First-principles data

Task: estimate the HSE06+D3(BJ) result for the (010) facet of orthorhombic Ga3AsSb2 (space group Imm2) (19.0 Å film).
Answer: ionization energy 4.92 eV